First-principles data

Crystal  Space group  Method  Formation energy from the elements [eV/atom]
PtFe2  Fm-3m  TM  0.54
PdRu7Si4  I-42m  DFT (PBEsol)  -0.16
TiTaMg2  P4/mmm  MACE-MPA-0 (machine-learned potential)  0.27
CdSn4Te5  I4  DFT (PBEsol)  -0.28
NbPt3  Pm-3m  WC  -0.53
Pb4SbSe2Br  I4/mmm  DFT (PBEsol)  -0.40
WCoP  P-62m  MACE-MPA-0 (machine-learned potential)  -0.45
TiMo2N  P4/nmm  DFT (PBEsol)  -0.87
Hf2PbSiO8  Cmm2  DFT (PBEsol)  -2.56
ZnLaYAl  F-43m  r2SCAN-L  -0.38
SiSTe  P21/c  rVV10  -0.35
SrZnGa2Sn  Imm2  DFT-LDA  -0.41